DFT results

Tl2Ni3F8 in R-3m by r2SCAN+U -> enthalpy of formation -2.16 eV atom⁻¹
BaZn2Sn2 in P4/nmm by r2SCAN -> magnetic moment 0.00 μ_B/atom
Ba(N3)2 in P2_1/m by HSE06 -> calculated bandgap energy 5.12 eV
Lu2Zr2O7 in C2/m by r2SCAN, without spin-orbit coupling, over all directions -> electron band mass 0.51 m_0
Ni11V6O26 in P-1 by r2SCAN+U -> mass per unit volume 5.03 g cm⁻³, decomposition energy ΔE_d (compound minus competing phases) 34 meV atom⁻¹
D03 Ta3W by r2SCAN -> width of the hyperbolic energy window 0.00 eV, CIELAB chroma C*_ab 1, lightness index L* 73.4, a* (redness/greenness) 0.00, CIELAB b* -1, smallest principal plasma frequency ħω_p 8.36 eV
ilmenite-type ZnGeO3 in R-3 by Boltzmann equation in r2SCAN -> off-diagonal share of the lattice thermal conductivity at 300 K from r2SCAN Boltzmann transport 4.00 %, max/min LTC anisotropy at 300 K (DFT-r2SCAN + BTE) 1.50, smallest principal value of the lattice thermal conductivity tensor at 300 K from the Boltzmann transport equation with r²SCAN 7.21 W/m·K, average relative linewidth ⟨Γ/ω⟩ at 300 K from the r2SCAN phonon Boltzmann equation 1.80 %, orientation-averaged phonon thermal conductivity at 300 K from r²SCAN Boltzmann transport calculations 9.61 W/m·K, r²SCAN κ_l,avg at T = 300 K and grain size d = 20 nm 3.84 W/m·K
ZrTa5C5 in C2/m by PBEsol -> enthalpy of formation -0.72 eV atom⁻¹
Sm3TiSb5 in P63/mcm by PBEsol -> compression modulus 75 GPa
ZnGa3ON3 in Pmn2_1 by r2SCAN -> magnetic moment 0.00 μ_B/atom
TiCrC2 in R-3m, (10-14) slab by r2SCAN -> specific surface energy 1.52 J m-2
Sc5SiSe5 in C2/m by r2SCAN -> magnetic moment 0.00 μ_B/atom
NbTe3 in P2_1/m by optB86b-vdW -> mass per unit volume 7.29 g cm⁻³, decomposition energy ΔE_d (compound minus competing phases) 61 meV atom⁻¹, N(E_F) 0.42 per eV per atom
Ru7Ge in Cmmm by r2SCAN -> modulus of rigidity (G) 127 GPa, tensile modulus 332 GPa
AgAsO2 in C2, (20-1) surface by r2SCAN -> specific surface energy 0.48 J m-2
PtAlO4 in I4_1md by PBE0 -> average volume per atom 9.8 Å³/atom
CdSnGeSbP in P1 by HSE06 (remark: without spin-orbit coupling) -> calculated bandgap energy 0.10 eV
CoPtAsO6 in P312, temperature: 300 by r2SCAN+U -> κ_ph ∥ c (300 K, BTE, r2SCAN with Hubbard U) 26.07 W/m·K
Fe5Co2 in R-3m, (11-20) surface by r2SCAN+rVV10 -> specific surface energy 2.99 J m-2
MgB2O4 in Pbcn by r2SCAN, of the electrons alone, at long wavelengths -> Δn 0.098, refractive index n 1.636; vs experiment: MgB2O4 (phase not stated): refractive index 1.66 (at 589 nm, greatest principal value)
Mg2Zr5O12 in P-1 by r2SCAN+rVV10 -> average volume per atom 11.6 Å³/atom
HfRu6P4 in P-6m2, (20-21) slab by r2SCAN -> specific surface energy 2.02 J m-2
Cd4ZnS5 in R3m by r2SCAN -> electronic contribution to the dielectric constant 5.51, minimum optical phonon frequency at q = 0 30 cm^-1, wavenumber of the highest vibrational mode at the Brillouin zone center with TO–LO splitting 330 cm^-1, average polar-mode frequency ⟨ω⟩ 229 cm^-1
Ba3PtO4 in I4/mmm by HSE06 -> calculated smallest valence-to-conduction band separation at the same k-point 3.07 eV